First-principles data

crystal  case  functional  remark  lattice thermal conductivity at 300 K (with only the defect's mass change) [W/(m K)]
zinc-blende silicon carbide  lithium-on-carbon substitution, net charge +1, 2 unpaired e⁻, Li relaxes off-site to a V-Li_i-like complex, 1E20 defects/cc, no scattering by free electrons or holes  r²SCAN + T-matrix and Boltzmann transport  this method missed its lab check on dopants that give free carriers; leaves out scattering by the defect's spin or reorientation; may not be converged in the phonon mesh; rough, as a distortion around the defect is nearly unstable  498